DFT results

Within PBE, Sc2Co7B3 (P6/mmm, No. 191) is found to have a lattice constant a of 4.893 Å and a length of lattice vector c of 12.67 Å.
Co2TcO4 (Imma) was studied in PBE+U, where its lattice constant a equals 5.986 Å, its unit-cell edge length b equals 6.118 Å and its length of lattice vector c equals 8.655 Å.
Within LDA, Pb2CGe (P3m1, No. 156) (P = 8 GPa) is found to have a lattice constant a of 3.472 Å, a length of lattice vector c of 15.72 Å, a D_calc of 10.10 g/cm³, a ⟨d_NN⟩ of 2.409 Å and an average distance from the Pb site to the atoms in its nearest-neighbour shell of 2.419 Å.
WRu (P4/mmm, No. 123) was studied in PBE, where its lattice constant a equals 2.798 Å, its length of lattice vector c equals 3.834 Å, its D_calc equals 15.76 g/cm³ and its ⟨d_NN⟩ equals 2.755 Å.
Within PBEsol, Sc2InN3 (P-3m1, No. 164) is found to have a lattice constant a of 3.216 Å, a length of lattice vector c of 7.765 Å, a D_calc of 5.889 g/cm³ and a ⟨d_NN⟩ of 2.246 Å.
Within PBE, Ti2Pd3Ni3 (P63/mmc, No. 194) is found to have a lattice constant a of 5.377 Å and a length of lattice vector c of 8.639 Å.
Within LDA, Nd2CuO4 (I4/mmm, No. 139) is found to have a lattice constant a of 3.855 Å, a length of lattice vector c of 11.60 Å, a D_calc of 8.014 g/cm³, a ⟨d_NN⟩ of 2.128 Å, a shortest bond length from Cu to its first coordination sphere of 1.928 Å and a d_max from Cu to its first coordination shell of 1.928 Å. Experimentally, Nd2CuO4 (I4/mmm) has a = 3.94 Å and a density of 7.3 g/cm³ (tetragonal).
Within PBEsol, ZrTi2N3 (P-3m1, No. 164) (P-3m1 atomic arrangement with 33% mixed pairs) is found to have a lattice constant a of 3.061 Å, a length of lattice vector c of 7.486 Å, a D_calc of 6.258 g/cm³ and a ⟨d_NN⟩ of 2.145 Å.
W5Ni (Cmmm) (at 7.5 GPa) was studied in PBEsol, where its lattice constant a equals 3.199 Å, its unit-cell edge length b equals 12.77 Å, its length of lattice vector c equals 4.293 Å, its D_calc equals 18.52 g/cm³ and its ⟨d_NN⟩ equals 2.622 Å.
Zr3CN2 (P-3m1, No. 164) was studied in PBEsol, where its lattice constant a equals 3.252 Å, its length of lattice vector c equals 7.938 Å, its D_calc equals 7.165 g/cm³, its ⟨d_NN⟩ equals 2.282 Å, its shortest bond length from Zr to its first coordination sphere equals 2.273 Å and its d_max from Zr to its first coordination shell equals 2.326 Å.
FePtNi (P3m1, No. 156) ((11-20)-plane biaxial strain: -0.8%) was studied in PBEsol, where its lattice constant a equals 2.628 Å, its length of lattice vector c equals 6.204 Å, its D_calc equals 13.76 g/cm³, its ⟨d_NN⟩ equals 2.493 Å, its shortest bond length from Ni to its first coordination sphere equals 2.429 Å and its d_max from Ni to its first coordination shell equals 2.657 Å.
ordered Al1.5Ga0.5O3 (R-3, No. 148) was studied in PBEsol, where its lattice constant a equals 4.830 Å, its length of lattice vector c equals 26.29 Å, its D_calc equals 4.626 g/cm³, its ⟨d_NN⟩ equals 1.869 Å, its shortest bond length from Al to its first coordination sphere equals 1.852 Å and its d_max from Al to its first coordination shell equals 1.991 Å.
MoSn3S8 (R-3m) (+2% biaxial strain in the (0001) plane) was studied in PBE, where its lattice constant a equals 7.650 Å, its length of lattice vector c equals 17.62 Å, its D_calc equals 3.952 g/cm³, its ⟨d_NN⟩ equals 2.518 Å, its shortest bond length from Sn to its first coordination sphere equals 2.629 Å and its d_max from Sn to its first coordination shell equals 2.653 Å.
Within PBE, B20 RuGe (P213, No. 198) is found to have a lattice constant a of 4.889 Å, a D_calc of 9.870 g/cm³, a ⟨d_NN⟩ of 2.466 Å and a shortest interatomic distance involving Ru of 2.466 Å. In experiments on RuGe (P213), a = 4.85 Å (cubic).
Within PBE, CePbAl2O6 (R32, No. 155) ((0001)-plane biaxial strain: -3.6%) is found to have a lattice constant a of 5.208 Å, a length of lattice vector c of 13.42 Å, a D_calc of 7.856 g/cm³, a ⟨d_NN⟩ of 1.978 Å, a shortest bond length from Ce to its first coordination sphere of 2.258 Å and a d_max from Ce to its first coordination shell of 2.258 Å.
Within PBEsol, LuYAl2O6 (P4/mmm, No. 123) (P = 6 GPa) is found to have a lattice constant a of 3.642 Å, a length of lattice vector c of 7.284 Å, a D_calc of 7.111 g/cm³, a ⟨d_NN⟩ of 1.970 Å, a shortest bond length from O to its first coordination sphere of 1.815 Å and a d_max from O to its first coordination shell of 1.827 Å.